PET-OMat-S (machine-learned potential) gives a neutral calcium vacancy (5-fold site) in Ca₄AuAg₂ [R-3m, No. 166] (28-atom cell, from the pure elements) an E_f of 1.2 eV.
r2SCAN+rVV10 predicts that neutral hydrogen in an interstitial position in Pt₄S₄Se₃Te [P3m1, No. 156] (36-atom cell, from the pure elements) has an E_f of 0.5 eV.
GGA-PBEsol gives a neutral iridium-on-tantalum antisite defect in TaIr₅ [Cmmm, No. 65] (36-atom cell, Ta-rich) an E_f of 3.5 eV.
vdW-DF2 gives a neutral titanium vacancy in Sc₃TiIr₄ [P4/mmm, No. 123] (32-atom cell, from the pure elements) (remark: doubtful: it includes the strain energy of another functional's geometry) an E_f of 1.3 eV.